DFT results

RPBE gives Pd diffusion in Ru (bulk) (remark: the same calculation in r2SCAN missed its lab check) an overall diffusion activation energy (migration plus any defect formation) of 4.63 eV.
RPBE predicts that Cu diffusion along the Σ5 (210)[001] symmetric tilt grain boundary in fcc Ir (remark: the same calculation in r2SCAN missed its lab check) has a sum of migration energy along [001] and any defect formation energy of 2.06 eV, a sum of migration energy along [1-20] and any defect formation energy of 2.64 eV, an activation energy in the easiest direction minus the bulk value of -1.75 eV and an activation energy of the triple product sδD_gb minus that of bulk diffusion (easiest direction) of -1.93 eV.
r²SCAN gives Ir diffusion within the Σ5 symmetric tilt grain boundary with (310) boundary plane and [001] tilt axis in fcc Rh (remark: this method missed its lab check) a sum of migration energy along [001] and any defect formation energy of 1.54 eV.
GGA-PBEsol gives N diffusion along the Σ9 (114)[1-10] STGB in bcc Mo (remark: the same calculation in r2SCAN missed its lab check) a sum of migration energy along [1-10] and any defect formation energy of 1.41 eV, a sum of migration energy along [22-1] and any defect formation energy of 3.02 eV, an activation energy in the easiest direction minus the bulk value of 0.62 eV and an activation energy of the triple product sδD_gb minus that of bulk diffusion (easiest direction) of -1.64 eV.
RPBE predicts that Ti diffusion in bulk Cu (remark: the same calculation in r2SCAN missed its lab check) has an overall diffusion activation energy (migration plus any defect formation) of 1.62 eV.